Q: What does r²SCAN+rVV10 give for V4Cr (space group R-3m)?
A: The volume is 13 Å³ per atom.